Simulation summary

tetragonal LiAuRe2O8 [#82] was studied in DFT-PBEsol, where its density equals 7.409 g/cm³, its mean distance to the nearest neighbour equals 1.843 Å, its lattice constant a equals 5.404 Å, its lattice constant c equals 10.81 Å and its mean distance from the Li site to its 4 nearest neighbours equals 2.312 Å.
rhombohedral Zr2Si3C3Sn2 [#160] was studied in rev-vdW-DF2, where its density equals 5.475 g/cm³, its mean distance to the nearest neighbour equals 2.193 Å, its lattice constant a equals 3.197 Å, its lattice constant c equals 55.54 Å and its mean distance from the Zr site to its first shell of neighbours equals 3.070 Å.
Within PBE+D3(BJ), trigonal SnVS3Se [#156] is found to have a density of 4.953 g/cm³, a mean distance to the nearest neighbour of 2.509 Å, a lattice constant a of 3.410 Å, a lattice constant c of 11.48 Å and a mean distance from the Sn site to its 6 nearest neighbours of 2.636 Å.
GdScTe2 [R-3m] was studied in DFT-PBEsol, where its density equals 7.108 g/cm³, its mean distance to the nearest neighbour equals 2.955 Å, its lattice constant a equals 4.229 Å, its lattice constant c equals 20.70 Å and its mean distance from the Gd site to its 6 nearest neighbours equals 3.064 Å.